DFT results

Calculations on a Si atom (bonded to 2 H and 2 N) of intact adsorbed SiH2(NMe2)2 on amorphous Al2O3 with 7.2 OH per nm² (coverage 0.90 per nm²) with HSE06 ΔSCF on r2SCAN+rVV10 geometries (remark: its lab check passed, but had no case like this; one small patch, and a learned potential made the glass; the surface is metastable, as it has a lower form) yield a Si 2p3/2 core-level binding energy (CLBE, from the surface's pre-adsorption vacuum level, aligned to one measured peak) of 106.85 eV.